Calculated properties

When the reaction IrCp(CO)* → Ir(Cp)* + CO* on Ir(100) is calculated with harmonic transition-state theory on optB88-vdW//rev-vdW-DF2 (remark: the same calculation in rev-vdW-DF2 missed its lab check on barriers; an earlier saddle may be higher), the log₁₀(k_−1/s⁻¹), reverse step, per site with θ = 1 for each reacting adsorbate, T = 300 °C is 3.7.

When the reaction Mo(C6H6)(CO)3* → Mo(cyclo[CCHCHCHCHCH])(CO)3* + H* on Mo(110) is calculated with harmonic transition-state theory on RPBE//rev-vdW-DF2 (remark: an adsorbate's ring lies on the surface, and has nearly left its metal; it probably has a faster way to split), the log₁₀(k_−1/s⁻¹), reverse step, per site with θ = 1 for each reacting adsorbate, T = 300 °C is 3.1.